monoclinic CuAuCs2Se2 (C2/m) | r2SCAN+D4 | calculated band gap 1.72 eV
Nb2CoIrNi8 (P-4m2), 1 + 1 superlattice | MS-B86bl | calculated band gap 0.00 eV